First-principles data

r²SCAN+rVV10 predicts that Ir(111)-supported Sn5 cluster (most stable isomer lying flat on the surface) has a shortest intracluster Sn–Sn distance of 3.20 Å, a d_min to surface Ir of 2.64 Å, a net atomic charge summed over the cluster, Bader method of 2.76 e, a cluster-projected net spin moment, Hirshfeld scheme of 0.0 Bohr magnetons and an energy to detach the cluster from the support with its shape held frozen (positive if bound) of 17.52 eV. r²SCAN+rVV10 predicts that a cluster of 3 Sn atoms on α-cristobalite SiO2(101) terminated by 2.4 OSi(CH3)3 and 2.4 OH groups per square nanometer (most stable isomer lying flat on the surface) (remark: may include a change of the surface itself; the flat form isn't level) has a shortest intracluster Sn–Sn distance of 2.83 Å, a d_min to surface H of 3.37 Å, a net atomic charge summed over the cluster, Bader method of 0.07 e, a cluster-projected net spin moment, Hirshfeld scheme of 1.8 Bohr magnetons and an energy to detach the cluster from the support with its shape held frozen (positive if bound) of 0.27 eV.